DFT results

CaO, Ca migration by the vacancy mechanism, rock-salt, charge -2 / RPA+ on HSE06's orbitals (remark: not checked against measurements) / activation energy for one nearest-neighbor hop (3.39 Å) 2.18 eV
GaN, interstitial Br diffusion, q=-1 / HSE (remark: this method missed its lab check) / migration energy for three-dimensional diffusion 1.32 eV
monoclinic ZrO$_{2}$, interstitial Ga diffusion, q=+3 / RPA+ on HSE06's orbitals (remark: this method missed its lab check) / migration energy within the (1 0 0) plane 2.45 eV
InP (F-43m), Al migration by the vacancy mechanism, zinc-blende, on In's site, paired with a vacancy of In, charge -3 / r²SCAN / migration barrier in all three dimensions 2.18 eV / energy of the highest saddle point for an impurity jump 2.18 eV